Simulation summary

## ordered InSb0.5P0.5 (space group P-4m2)
SCAN results
remark: doubtful: it includes the strain energy of another functional's geometry
ΔE_mix vs. F-43m InSb and F-43m InP: 54.77 meV/atom